Q: What does RPBE//rev-vdW-DF2 give for the CHNH* fragmentation step giving CH* + NH* on an Ru(10$\bar{1}$1) slab?
A: The forward activation barrier from the adsorbed reactant is 1.06 eV.

Task: estimate the RPBE//rev-vdW-DF2 result for the reaction SiHCl* → SiCl* + H* on Ru/Si-terminated CsCl-type RuSi(110).
Answer: forward activation barrier from the adsorbed reactant 0.37 eV

Task: estimate the RPBE//rev-vdW-DF2 result for AlHCl2(ads) → AlCl2(ads) + H(ads) on Al-terminated θ-phase CuAl2(001).
Answer: forward activation barrier from the adsorbed reactant 0.44 eV and TS energy vs. gas-phase reactant -0.73 eV

Task: estimate the r2SCAN+rVV10//rev-vdW-DF2 result for the decomposition CH$_{3}$CHC* → CH$_{2}$CHC* + H* over Si-terminated PtSi(011), indexed with b < a < c (remark: the same calculation in rev-vdW-DF2 missed its lab check; the surface itself rearranges).
Answer: forward activation barrier from the adsorbed reactant 1.00 eV

Q: What does r2SCAN+rVV10//rev-vdW-DF2 give for the reaction MoO2(acac)* → MoO(acac)* + O* on Mo(321) (acac: acetylacetonate) (remark: the same calculation in rev-vdW-DF2 missed its lab check)?
A: The forward activation barrier from the adsorbed reactant is 0.32 eV.

Task: estimate the RPBE//rev-vdW-DF2 result for the surface reaction Hf(HBr)NBr_ads → HfNBr_ads + HBr_ads at the Hf/N-terminated (100) surface of HfN (remark: the program warned about an electronic state; freeing the products takes more than this barrier; a reactant or product has no intact minimum; further bonds break past the saddle).
Answer: forward activation barrier from the adsorbed reactant 0.14 eV

Q: What does rev-vdW-DF2 give for the reaction SiHOCH(CH2N(CH3)2)(CH3)* → SiOCH(CH2N(CH3)2)(CH3)* + H* on Ni/Si-terminated NiSi(010) (axes b < a < c) (remark: this method missed its lab check; the surface itself rearranges; the barrier may be too low, as DFT didn't follow the whole path)?
A: The forward activation barrier from the adsorbed reactant is 0.63 eV.

Q: What does rev-vdW-DF2 give for the reaction Ni(cyclo[C(CHCH3)CHCHCHCH])(EtCp)* → Ni(EtCp)* + cyclo[C(CHCH3)CHCHCHCH]* on Ni-terminated δ-Ni2Si(100) (axes b < a < c) (remark: this method missed its lab check; the saddle has no imaginary mode on a rigid slab; the barrier may be too low, as DFT didn't follow the whole path)?
A: The forward activation barrier from the adsorbed reactant is 0.55 eV.

Q: What does RPBE//rev-vdW-DF2 give for SiHCl$_{3}$* → SiCl$_{3}$* + H* on Ni(111) (remark: the path may rise further; it probably has a faster way to split; only an estimate, as no saddle converged; further bonds break past the saddle; the reactant is unbound in this method, so this means little; the top lies below the separated reactants or products)?
A: The forward activation barrier from the adsorbed reactant is -0.16 eV.

Q: What does RPBE//rev-vdW-DF2 give for cleavage of oxygen from surface-bound OSiO, with SiO and O both staying adsorbed, on CoSi$_{2}$(111) terminated by silicon?
A: The forward activation barrier from the adsorbed reactant is 1.41 eV.

Q: What does optB88-vdW//rev-vdW-DF2 give for AlI* → Al* + I* on IrAl(110) (Al/Ir termination) (remark: the same calculation in rev-vdW-DF2 missed its lab check)?
A: The forward activation barrier from the adsorbed reactant is 0.61 eV and the TS energy vs. gas-phase reactant is -2.72 eV.

Task: estimate the RPBE//rev-vdW-DF2 result for the reaction Ir(MeCp)(chd)* → Ir(cyclo[CH2CHCHCHCHCH])(MeCp)* + H* on Ir(111) (chd: 1,3-cyclohexadiene) (remark: the reactant is unbound in this method, so this means little).
Answer: forward activation barrier from the adsorbed reactant 0.03 eV